Computed values

MnCo [P4/nmm] | r²SCAN | maximum local magnetic moment: 3.47 Bohr magnetons | saturation magnetization: 0.00 T | magnitude of the spin polarization at the Fermi level: 0.00 % | energy change from FM to the most stable non-FM ordering: -124 meV per magnetic atom